Computed values

Pb2(BO3)F [P63/m] | r2SCAN meta-GGA | frequency of the strongest IR mode 1219 cm-1 | integrated IR intensity (strongest peak) 1770 km/mol | infrared intensity sum 5736 km/mol | highest polar LO phonon frequency 1343 cm-1
Ca2Ga2O2Se3 [P-3m1] | r2SCAN+rVV10 | rms vibrational amplitude of selenium in the c direction at 298 K 0.104 angstrom | u_rms,⊥c(Se, 298 K) 0.091 angstrom
Cd2ZnO3 [Imm2], electrons | r2SCAN with spin–orbit coupling (remark: The undoped crystal's own electrons and holes change the coefficient by 10 μV/K or more up to 10¹⁸ per cm³ at 600 K and up to 10¹⁹ at 900 K, and the second set's often at heavier doping and lower temperature too. Those values hang on the gap, and on giving electrons and holes the same relaxation time. r2SCAN usually makes a gap too narrow. HSE06 gives these bands a gap of 1.25 eV) | S (300 K, doping 1e+18 cm⁻³) -170 μV/K | S (300 K, doping 1e+19 cm⁻³) -63 μV/K | S (300 K, doping 1e+20 cm⁻³) -25 μV/K
CuY2RbS4 [Cmcm, #63] | r2SCAN with spin–orbit coupling (remark: The undoped crystal's own electrons and holes change the coefficient by 10 μV/K or more up to 10¹⁸ per cm³ at 900 K, and the second set's often at heavier doping and lower temperature too. Those values hang on the gap, and on giving electrons and holes the same relaxation time. r2SCAN usually makes a gap too narrow. HSE06 gives these bands a gap of 1.98 eV) | Seebeck coefficient S (undoped, DOS scattering, 600 K) -869 μV/K | Seebeck coefficient S (undoped, DOS scattering, 900 K) -649 μV/K
yttrium indium oxide [Pnma, #62], holes | r2SCAN with spin–orbit coupling | maximum power factor divided by relaxation time at room temperature 9.8 ×10¹⁰ W/(m K² s) | maximum power factor divided by relaxation time at 600 K 23 ×10¹⁰ W/(m K² s) | maximum power factor divided by relaxation time at 900 K 30 ×10¹⁰ W/(m K² s)
cesium lead carbonate fluoride [P-6m2, #187] | r2SCAN meta-GGA | ΔEf -1.93 eV atom⁻¹
PdCaF6 [R-3, #148] | r2SCAN meta-GGA | root-mean-square displacement of Ca along one axis at 0 K 0.054 angstrom | root-mean-square displacement of Pd along one axis at 0 K 0.038 angstrom | root-mean-square displacement of F along one axis at 0 K 0.070 angstrom
triclinic strontium pyrovanadate | r2SCAN meta-GGA | average on-site force constant of Sr 95 N/m | average on-site force constant of V 818 N/m | average on-site force constant of O 245 N/m
Ag3YP2S8 [C2/c, #15], for T = 300 K | r2SCAN meta-GGA | a-axis lattice thermal conductivity 0.53 W/(m·K) | phonon thermal conductivity along b 0.66 W/(m·K) | lattice thermal conductivity along the c axis 0.67 W/(m·K)
SnSr2Se3 [Immm, #71], electrons | HSE06 with spin–orbit coupling | maximum power factor divided by relaxation time at room temperature 22 ×10¹⁰ W/(m K² s) | maximum power factor divided by relaxation time at 600 K 60 ×10¹⁰ W/(m K² s) | maximum power factor divided by relaxation time at 900 K 96 ×10¹⁰ W/(m K² s)
SrTa2N4 [Cmcm] | r2SCAN meta-GGA (remark: has imaginary modes; without LO-TO splitting) | highest-frequency Γ mode without LO–TO splitting 866 cm-1
La2OSe2 [P21/c], at 300 K | r2SCAN meta-GGA | frequency at which the normalised accumulated lattice thermal conductivity reaches 50% 39 cm-1 | frequency at which the normalised accumulated lattice thermal conductivity reaches 90% 111 cm-1
wurtzite BP [P63mc] | r2SCAN meta-GGA | αV/3 at 100 K 0.3 10⁻⁶/K | αV/3 at 200 K 1.7 10⁻⁶/K | αV/3 at room temperature 3.1 10⁻⁶/K | αV/3 at 400 K 4.1 10⁻⁶/K | αV/3 at 500 K 4.8 10⁻⁶/K | αV/3 at 700 K 5.4 10⁻⁶/K [experiment: BP (zincblende, F-43m): linear thermal expansion coefficient = 3.65 10⁻⁶/K]
Y8Si11 [Imm2, #44] | r2SCAN meta-GGA | plasma energy ħω_p 2.7 eV | rms electron speed at EF 0.38 ×10⁶ m/s | spin-summed density of states at the Fermi energy 0.38 per eV per atom | electron–phonon coupling constant λ 0.35 | electron–phonon transport coupling constant λtr 0.37 | phonon energy at which the cumulative transport electron-phonon coupling reaches half its total 19 meV
tin(II) phosphate [P2_1/c, #14] | r2SCAN meta-GGA | ε_inf 3.32 | lattice contribution to the static dielectric constant 4.80 | index of refraction (n) 1.82 | Δn 0.041 | sub-bandgap reflectance 0.085 | electronic dipole polarizability 23.4 Å³ per formula unit
PrLuO3 [Pnma] | r2SCAN meta-GGA | volume per atom 14.4 Å3/atom
In2Se5 [Cc], electrons | HSE06 with spin–orbit coupling | maximum power factor divided by relaxation time at room temperature 4.0 ×10¹⁰ W/(m K² s) | maximum power factor divided by relaxation time at 600 K 11 ×10¹⁰ W/(m K² s) | maximum power factor divided by relaxation time at 900 K 18 ×10¹⁰ W/(m K² s)
RbGeB3O7 [Pna2_1, #33] | r2SCAN meta-GGA | electron Fröhlich coupling constant 3.29 | stabilisation energy of the electron polaron 171 meV | electron polaron effective mass 1.2 m₀ | dimensionless Fröhlich hole–phonon coupling constant 10.7 | mean polar LO phonon energy 50 meV
NiDyP [P6_3/mmc, #194] | r2SCAN meta-GGA | average on-site force constant of Dy 113 N/m | average on-site force constant of Ni 132 N/m | average on-site force constant of P 169 N/m
Bi5MgLa3 [P6_3/mcm, #193] | r2SCAN+rVV10 | per cent change in a-axis length for a unit-cell volume change of 1 per cent 0.32 | axial strain εc (%) at a volume strain of 1% 0.36
PbBa2 [Pnma, #62] | r2SCAN with spin–orbit coupling (remark: The undoped crystal's own electrons and holes change the coefficient by 10 μV/K or more up to 10¹⁸ per cm³ at 300 K, up to 10¹⁹ at 600 K and up to 10²⁰ at 900 K, and the second set's often at heavier doping and lower temperature too. Those values, of which some even have their sign reversed, hang on the gap, and on giving electrons and holes the same relaxation time. r2SCAN usually makes a gap too narrow. HSE06 gives these bands a gap of 0.28 eV) | undoped electrical conductivity over relaxation time along the a axis at room temperature 0.027 ×10¹⁸ per Ω m s | undoped electrical conductivity over relaxation time along the a axis at 600 K 0.37 ×10¹⁸ per Ω m s | undoped electrical conductivity over relaxation time along the a axis at 900 K 1.3 ×10¹⁸ per Ω m s | b-axis electrical conductivity per relaxation time σ/τ of the undoped material at room temperature 0.11 ×10¹⁸ per Ω m s | b-axis electrical conductivity per relaxation time σ/τ of the undoped material at 600 K 1.3 ×10¹⁸ per Ω m s | b-axis electrical conductivity per relaxation time σ/τ of the undoped material at 900 K 3.4 ×10¹⁸ per Ω m s
ordered Cd0.75Zn0.25Te [P-43m, #215], holes | HSE06 with spin–orbit coupling | S (900 K, doping 1e+18 cm⁻³) 620 μV/K | S (900 K, doping 1e+19 cm⁻³) 423 μV/K | S (900 K, doping 1e+20 cm⁻³) 232 μV/K | S (900 K, doping 1e+21 cm⁻³) 90 μV/K
Tl3BSe3 [P2_1/m, #11] | r2SCAN+rVV10 and r2SCAN | frequency of the strongest IR mode 708 cm-1 | integrated IR intensity (strongest peak) 737 km/mol | infrared intensity sum 2249 km/mol | highest polar LO phonon frequency 729 cm-1
Bi4O7 [P-1, #2] | r2SCAN meta-GGA | position of the strongest Raman peak 629 cm-1 | percent area of the most intense Raman band 25 | Raman scattering efficiency of the most intense mode 2800 ×10⁻⁹ per cm per sr | Raman efficiency (total) 11000 ×10⁻⁹ per cm per sr | isotropic average of the electronic dielectric tensor 6.09